crystal  symmetry  functional  result
Ba-Sr-In compound BaSrIn<sub>6</sub>  Pmm2  DFT-r2SCAN  absolute value of the nuclear quadrupole coupling constant of strontium 10.4 MHz; highest pure quadrupole resonance frequency of strontium 1.73 MHz
Sr-La-Au-Zn compound SrLaAuZn  P4mm  DFT-r2SCAN  absolute value of the nuclear quadrupole coupling constant of lanthanum 10.3 MHz; highest pure quadrupole resonance frequency of lanthanum 2.20 MHz; zz component of the Zn electric-field-gradient tensor in its principal axis system 1.40 ×10²¹ V/m²; asymmetry parameter η of the Zn EFG tensor 0.00; absolute value of the nuclear quadrupole coupling constant of zinc 4.14 MHz; highest pure quadrupole resonance frequency of zinc 1.24 MHz
Ca4PdGa  C2/c  DFT-r2SCAN  absolute value of the nuclear quadrupole coupling constant of gallium 27.4 MHz; highest pure quadrupole resonance frequency of gallium 13.7 MHz
Hf-Mn-Ni compound Hf<sub>2</sub>Mn<sub>3</sub>Ni  R-3m  DFT-r2SCAN  absolute value of the nuclear quadrupole coupling constant of manganese 24.8 MHz; highest pure quadrupole resonance frequency of manganese 7.43 MHz; zz component of the Ni electric-field-gradient tensor in its principal axis system -3.20 ×10²¹ V/m²; asymmetry parameter η of the Ni EFG tensor 0.00; absolute value of the nuclear quadrupole coupling constant of nickel 12.6 MHz; highest pure quadrupole resonance frequency of nickel 6.28 MHz
KMnF<sub>3</sub> (potassium manganese fluoride)  Imma  r2SCAN+U  absolute value of the nuclear quadrupole coupling constant of manganese 2.38 MHz; highest pure quadrupole resonance frequency of manganese 0.693 MHz
RuCuP (ruthenium copper phosphide)  Pmn2<sub>1</sub>  DFT-r2SCAN  absolute value of the nuclear quadrupole coupling constant of copper 19.0 MHz; highest pure quadrupole resonance frequency of copper 9.53 MHz; zz component of the P electric-field-gradient tensor in its principal axis system -2.57 ×10²¹ V/m²; asymmetry parameter η of the P EFG tensor 0.66
KTlReCl<sub>6</sub> (potassium thallium rhenium chloride)  P-31c  r2SCAN+rVV10  absolute value of the nuclear quadrupole coupling constant of chlorine 30.1 MHz; highest pure quadrupole resonance frequency of chlorine 15.1 MHz
Hf-Co-Ir compound HfCoIr  Imma  DFT-r2SCAN  absolute value of the nuclear quadrupole coupling constant of cobalt 61.8 MHz; highest pure quadrupole resonance frequency of cobalt 13.2 MHz